Calculated properties

Within r2SCAN+rVV10, a free-standing 4-cation-layer film of hexagonal P-3m1 La2O3 with (0001) faces (indexed on a 3.9 × 3.9 × 6.1 Å cell, 2×2 cell, with 3 NH3 taken up on each face per 53 Å² cell) (remark: not checked against measurements) is found to have a mean bond length of NH3 bound to 1 cation (at the surface) of 2.85 Å, a mean Bader charge of NH3 bound to 1 cation (at the surface) of -0.01 e, a mean bond length of O bound to 3 cations (at the surface) of 2.37 Å, a mean Bader charge of O bound to 3 cations (at the surface) of -1.37 e, a mean bond length of O bound to 4 cations (at the surface) of 2.48 Å and a mean Bader charge of O bound to 4 cations (at the surface) of -1.36 e.